1. Pd5HgZn2 [I4/mmm]: the Boltzmann equation for a metal (r2SCAN, scaled by Ziman's formula, with PBEsol's spin-orbit correction) phonon-limited resistivity at 77 K from the Ziman formula (r2SCAN, including any spin-orbit correction) 1.56 μΩ cm